Computed values

Task: estimate the DFT (r2SCAN) result for Hg2TeO5 [Pna21].
Answer: avg. Bader vol. (Hg) 19.2 Å³, avg. Bader vol. (Te) 8.7 Å³ and avg. Bader vol. (O) 12.4 Å³